Calculated properties

transition-state theory on rev-vdW-DF2//r2SCAN+rVV10 run on Ir(111) (clean surface), reaction MoO2Cl2 → MoO2Cl* + Cl*, 1.02 nm² supercell, gas pressure 10 Pa (remark: this method missed its lab check on sticking probabilities; a higher saddle may lie on the way; the adsorbed molecule has a nearly broken bond) finished: log10(r_fwd / s⁻¹) per site at 250 °C, reverse reaction neglected = 4.2
DFT-HSE06 run on an O vacancy near the interface of monoclinic HfO2(001) on amorphous SiO2, 4.6 Å into the amorphous SiO2 from interface 2, at a site bonded to 2 Si, Fermi level at the VBM of monoclinic HfO2, against O2 molecules (remark: one site in one model; not converged with the cell's size; not checked against measurements) finished: defect formation energy in charge state +2 = 1.89 eV
HSE06 on r2SCAN geometries run on non-crystalline In–Ga–Zn oxide with [In]:[Ga]:[Zn] = 4:1:1, O atom (bonded to 2 In and 1 Zn; 3.07 Å from the defect) at an O vacancy holding one H (charge -1; as H on metal; the missing O was bonded to 4 In; nearest metals Ga at 1.7 Å, In at 1.7 Å, In at 1.8 Å, In at 3.2 Å and Zn at 3.6 Å) (remark: such values missed their lab check; a learned potential made the glass; it may ionize in a larger cell; metals trap two of the electrons, and in HSE06 such forms are almost never as stable as charge +1) finished: ¹⁷O quadrupolar coupling constant C_Q = 5.03 MHz
PBEsol ΔSCF on r2SCAN+rVV10 geometries run on SiO₂(101) (α-cristobalite, single SiOH: 4.9 nm⁻²), C atom (in C9H24HfN3O3; bonded to H, N, C and O) of the adsorbed product of the step O-Hf(NEtMe)3* + O3 → O-Hf(NEtMe)2(NMeCHMe-OOOH)* (earlier: Hf(NEtMe)4 binds at O-H and loses NEtMe as HNEtMe), θ = 0.61 nm⁻² (remark: its lab check passed, but had no case like this; the product may have lower forms) finished: C 1s binding energy (referenced to the vacuum level of the adsorbate-free surface, calibrated to one measured line) = 292.30 eV
rev-vdW-DF2 run on reaction Hacac* → acac* + H* on Ru/Si-terminated CsCl-type RuSi(110), Hacac: acetylacetone (enol), acac: acetylacetonate (remark: this method missed its lab check) finished: E_TS − E_IS, with the adsorbed reactant as initial state = 0.69 eV, transition-state level on the energy profile, with the gas-phase reactant as zero = -0.20 eV
HSE06 on r2SCAN geometries run on non-crystalline In–Ga–Zn oxide with [In]:[Ga]:[Zn] = 3:1:1, H atom (of a hydroxyl; nearest O at 0.980 and 1.94 Å; its O has In at 2.16 Å (which has 5 O), In at 2.27 Å (6 O)) at interstitial H (charge -1; as a hydroxyl; nearest metals In at 2.7 Å, In at 2.7 Å, In at 2.9 Å, In at 3.0 Å and Ga at 3.0 Å) (remark: such values missed their lab check, which had only other elements; a learned potential made the glass; metals trap two of the electrons, and in HSE06 such forms are almost never as stable as charge +1) finished: C_Q(²H) = 0.252 MHz, EFG asymmetry parameter η = 0.01
PBEsol ΔSCF on r2SCAN+rVV10 geometries run on Si₃N₄(0001) (β phase, NH₂: 6.0 nm⁻², NH: 6.0 nm⁻²), Si atom (bonded to 2 H, and to N of the surface) of intact adsorbed SiH2, θ = 0.67 nm⁻² (remark: its lab check passed, but had no case like this) finished: Si 2p3/2 binding energy (referenced to the vacuum level of the adsorbate-free surface, calibrated to one measured line) = 103.30 eV, Si 2p3/2 binding energy shift relative to the substrate peak = -1.25 eV
HSE06 ΔSCF run on HfO₂/SiO₂ (La-doped) on Si(001), mean line of the regular Si atoms inside the amorphous SiO2 on the channel's lower face in a stack (remark: one small model of the interface; includes this model's interface dipole) finished: E_B(Si 2p) relative to E_VBM(Si), calibrated to one measured peak = 102.80 eV
r2SCAN+rVV10 run on Si(100)-(2×1), with one F on each dimer atom, etch step (*Ge)SiF3 → *GeF + SiF2(g) (SiF2 leaving; once the site has reacted with 2 F2; Ge in place of three of the site's Si neighbours), 1.18 nm² cell finished: length of the newly formed Ge-F bond in the product = 1.77 Å
LAK ΔSCF on r2SCAN geometries run on non-crystalline In–Ga–Zn oxide with [In]:[Ga]:[Zn] = 5:1:3, In atom (neighbours O at 2.04, 2.12, 2.23 and 2.28 Å; H at 1.86 Å; nearest metal Zn at 3.09 Å; 1.86 Å from the defect) at an O vacancy holding two H (charge 0; as two H on metals; the missing O was bonded to 3 In and 1 Zn; nearest metals In at 1.9 Å, In at 2.5 Å, In at 2.5 Å, Zn at 2.6 Å and In at 3.6 Å) (remark: not checked against measurements; a learned potential made the glass) finished: core-electron binding energy shift ΔCEBE of In 3d from the In mean in the defect-free film = 0.29 eV
ωB97M(2)//PBE0-D3(BJ) run on gas-phase reaction SnH3(NHMe) → SnH2 + MeNH2 (remark: not checked against measurements) finished: enthalpy of activation at 298 K (one step) = 198.5 kJ mol⁻¹
a collision-limit estimate on CCSD(T)//PBE0-D3(BJ) run on gas-phase reaction BH2I → BHI + H (remark: not checked against measurements) finished: maximum possible log10 k∞ at 200 °C, k∞ in s⁻¹ = -30.7, maximum possible log10 k∞ at 300 °C, k∞ in s⁻¹ = -22.4, maximum possible log10 k∞ at 400 °C, k∞ in s⁻¹ = -16.5